Calculated properties

compound	case	method	remark	length of the breaking Mo-O bond in the transition state [Å]	TS imaginary mode frequency with a frozen slab (absolute value) [cm^-1]	net charge on the adsorbate at the saddle point (Bader partitioning) [e]	ΔZPE‡ (forward) [eV]
the reaction MoO2I2* → MoOI2* + O* on Mo(110) precovered with 3.6 C2H5 per nm²	1.12 nm² cell	rev-vdW-DF2	the layer rearranges into a higher form than its reference, and a lower one may exist	2.59	68	-2.13	-0.02